DFT results

According to r2SCAN+rVV10, Ca5CAs2 (P-1) has a calculated minimum vertical gap between the valence and conduction bands of 0.23 eV.
At the DFT-HSE06 level, ZrBr4 (P2/c) shows a calculated minimum vertical gap between the valence and conduction bands of 3.83 eV.
According to DFT-HSE06, delafossite EuCuO2 has a calculated minimum vertical gap between the valence and conduction bands of 2.18 eV.
According to DFT-HSE06, AlSeF7 (P3) has a calculated minimum vertical gap between the valence and conduction bands of 7.94 eV and a calculated band gap with SOC of 7.57 eV.